K$_{8}$Na$_{3}$Tl$_{13}$ (space group R-3m), neutral Na-on-Tl antisite (Na$_{\mathrm{Tl}}$) (next to 5 K, 1 Na and 6 Tl), supercell of 24 atoms by r²SCAN+SOC → density of states within about 0.4 eV of the Fermi level 0.342 states/eV per atom
PuZnGa (space group Imma) by DFT (r2SCAN) → density of states within about 0.4 eV of the Fermi level 1.119 states/eV per atom, spin polarisation near the Fermi level 62.76 %, largest spin moment on one atom 5.165 μB, energy of mixing from PuZn2 and PuGa2 in the Fd-3m structure -27.94 meV/atom
Ru3CuAl6 (space group Amm2), neutral Al vacancy (site 3 of 6), 30-atom cell by r²SCAN+rVV10 → density of states within about 0.4 eV of the Fermi level 0.346 states/eV per atom
Hf$_{6}$Zr$_{2}$N (space group Fm-3m), W replacing Hf (W$_{\mathrm{Hf}}$), 1 out of 24 by DFT (PBEsol) → density of states within about 0.4 eV of the Fermi level 1.045 states/eV per atom
C11b Ti$_{2}$Pd, Mo replacing Ti (Mo$_{\mathrm{Ti}}$), 1 out of 18 by DFT (r2SCAN) → density of states within about 0.4 eV of the Fermi level 0.767 states/eV per atom
NbRuIr$_{2}$ (space group P4/mmm), Ag replacing Ir (Ag$_{\mathrm{Ir}}$), 1 out of 16 by DFT (PBEsol) → density of states within about 0.4 eV of the Fermi level 0.681 states/eV per atom
IrNiGe$_{2}$ (space group Pmc2$_{1}$), neutral vacant Ge site (Va$_{\mathrm{Ge}}$) (next to 2 Ge, 2 Ir and 4 Ni), supercell of 32 atoms by DFT (PBEsol) → density of states within about 0.4 eV of the Fermi level 0.439 states/eV per atom
Ti$_{3}$MoRh$_{2}$ (space group P-3m1) by hybrid DFT (HSE06) → density of states within about 0.4 eV of the Fermi level 0.303 states/eV per atom
CaRh$_{2}$P$_{2}$ (space group I4/mmm) by DFT (r2SCAN) → density of states within about 0.4 eV of the Fermi level 0.499 states/eV per atom
Ti$_{3}$Co$_{2}$Cu$_{3}$ (space group P-62m), Pd replacing Cu (Pd$_{\mathrm{Cu}}$), 1 out of 9 by DFT (LDA) → density of states within about 0.4 eV of the Fermi level 0.725 states/eV per atom
MgAg5Zn (space group P4/mmm), neutral Ag vacancy (12-fold site), 28-atom cell by DFT (PBEsol) → density of states within about 0.4 eV of the Fermi level 0.319 states/eV per atom
La$_{2}$Ni$_{3}$AuAs$_{4}$ (space group P-4m2) by rSCAN → density of states within about 0.4 eV of the Fermi level 0.438 states/eV per atom
NbW$_{6}$Mo (space group Cmmm), Hf replacing W (Hf$_{\mathrm{W}}$) (site 2 of 3), 1 out of 24 by optB88-vdW → density of states within about 0.4 eV of the Fermi level 0.451 states/eV per atom
YRu$_{6}$P$_{4}$ (space group P-6m2) by DFT (LDA) → density of states within about 0.4 eV of the Fermi level 0.490 states/eV per atom
G-phase MnAl$_{12}$ by DFT (r2SCAN) → density of states within about 0.4 eV of the Fermi level 0.283 states/eV per atom
Rh$_{2}$Pt (space group I4/mmm), neutral Pt-on-Rh antisite (Pt$_{\mathrm{Rh}}$), supercell of 27 atoms by r²SCAN+SOC → density of states within about 0.4 eV of the Fermi level 1.459 states/eV per atom
Cr$_{3}$As (space group Pm-3n) by BLYP → density of states within about 0.4 eV of the Fermi level 0.896 states/eV per atom
Hf$_{7}$TiC$_{8}$ (space group C2/m), Zr replacing Hf (Zr$_{\mathrm{Hf}}$) (site 4 of 4), 1 out of 14 by hybrid DFT (HSE06) → density of states within about 0.4 eV of the Fermi level 0.101 states/eV per atom
La$_{2}$Ag$_{3}$Cu$_{2}$ (space group C2/m), neutral N interstitial (N$_{\mathrm{i}}$), supercell of 28 atoms by hybrid DFT (HSE06) → density of states within about 0.4 eV of the Fermi level 0.450 states/eV per atom
SrCaGa$_{4}$ (space group F-43m), neutral vacant Ca site (Va$_{\mathrm{Ca}}$), supercell of 48 atoms by mBEEF (remark: doubtful) → density of states within about 0.4 eV of the Fermi level 0.525 states/eV per atom
BaLaAl2O6 (space group Fm-3m), Sc substituting for La, 1 in 4 by TM → density of states within about 0.4 eV of the Fermi level 0.627 states/eV per atom
Zr4N3 (space group C2/m) by AM05 → density of states within about 0.4 eV of the Fermi level 0.372 states/eV per atom
LaHfCo10 (space group Pmmm), neutral La interstitial, 24-atom cell by DFT (r2SCAN) → density of states within about 0.4 eV of the Fermi level 0.904 states/eV per atom, spin polarisation near the Fermi level -53.03 %, net spin moment of the cell 28.54 μB, largest spin moment on one atom 1.876 μB
Y$_{2}$Cu$_{3}$GaGe$_{4}$ (space group P-4m2), neutral vacant Ge site (Va$_{\mathrm{Ge}}$) (site 2 of 3), supercell of 30 atoms by HSE12s → density of states within about 0.4 eV of the Fermi level 0.190 states/eV per atom